Computed values

transition-state theory on optB88-vdW//r²SCAN+rVV10 predicts that the reaction O-H* + Si(nBu)(OH)3 → O-Si(nBu)(OH)2* + H2O (Si(nBu)(OH)3 = butyltrihydroxysilane) on model SiOCH: methylated a-SiO₂, 2.8 Si-CH₃ nm⁻², 1.4 OH nm⁻² (1.45 nm² periodic slab, gas held at 10 Pa) (remark: r2SCAN+rVV10 missed its lab check on sticking probabilities; one patch of a glass that a learned potential made; the slab may have a lower form) has a log10 of the rate constant from the adsorbed state in s⁻¹ at 250 °C of -2.1.
transition-state theory on r²SCAN+rVV10 gives the reaction O-H* + Y(MeCp)3 → O-Y(MeCp)2* + MeCpH (Y(MeCp)3 = tris(methylcyclopentadienyl)yttrium) at a full inhibitor layer of (dimethylamino)trimethylsilane (bound by SiMe3(NMe2) + H* → SiC3H9* + C2H7N; 2.5 per nm²) on a-HfO₂ with a surface OH coverage of 6.7 per nm² (1.19 nm² periodic slab, gas held at 10 Pa) (remark: not checked against measurements; a surface atom is drawn up, over an unknown barrier; an unconfirmed saddle; one patch of a glass that a learned potential made; with estimated vibrations) a base-10 logarithm of the per-site net rate in s⁻¹ at 150 °C, assuming no competing reactions of -22.6, a base-10 logarithm of the per-site net rate in s⁻¹ at 250 °C, assuming no competing reactions of -18.9 and a base-10 logarithm of the per-site net rate in s⁻¹ at 350 °C, assuming no competing reactions of -16.4.
transition-state theory on optB88-vdW//r²SCAN+rVV10 predicts that the reaction SiH3(NSi2H6) → SiH2(NSi2H6)* + H* at a full inhibitor layer of butanethiol (bound by BuSH → C4H9S* + ½ H2; 5.6 per nm²), less one molecule per cell, on bare TiN(100) surface (1.78 nm² periodic slab, gas held at 10 Pa) (remark: not checked against measurements; assumes that the H is carried off; its electronic state is in doubt; the reference layer relaxed to a lower form; with estimated vibrations) has a base-10 logarithm of the per-site net rate in s⁻¹ at 150 °C, assuming no competing reactions of -16.5, a base-10 logarithm of the per-site net rate in s⁻¹ at 250 °C, assuming no competing reactions of -14.1 and a base-10 logarithm of the per-site net rate in s⁻¹ at 350 °C, assuming no competing reactions of -12.3.
rev-vdW-DF2//r²SCAN+rVV10 predicts that the reaction SiH2(NEt2)2 → SiH(NEt2)2* + H* (SiH2(NEt2)2 = bis(diethylamino)silane) at a full inhibitor layer of butanethiol (bound by BuSH → C4H9S* + ½ H2; 6.1 per nm²) on clean (110) facet of W (A = 1.48 nm² per cell) (remark: not checked against measurements; from a constrained structure, not a true saddle; the inhibitors move aside, over an unknown barrier) has a saddle-point energy relative to the isolated reactants of 8.67 eV, an activation energy Ea referenced to the adsorbed state of 9.08 eV and a TS energy on the inhibited surface relative to that on the uninhibited surface, each at its best site of 12.08 eV.
transition-state theory on r²SCAN+rVV10 gives the reaction [C4H10O3Si]H* + Hf(NMe2)4 → [C4H10O3Si]Hf(NMe2)3* + HNMe2 (Hf(NMe2)4 = tetrakis(dimethylamido)hafnium) at a full inhibitor layer of butyltrihydroxysilane (bound by Si(nBu)(OH)3 → SiC4H11O3* + ½ H2; 5.1 per nm²), less one molecule per cell, on bare Ru(0001) (1.57 nm² cell, gas at 10 Pa) (remark: not checked against measurements; a product has no bond to the surface, and might desorb; the reference layer relaxed to a lower form; with estimated vibrations) a base-10 logarithm of the per-site net rate in s⁻¹ at 150 °C, assuming no competing reactions of -10.7, a base-10 logarithm of the per-site net rate in s⁻¹ at 250 °C, assuming no competing reactions of -9.9 and a base-10 logarithm of the per-site net rate in s⁻¹ at 350 °C, assuming no competing reactions of -9.4.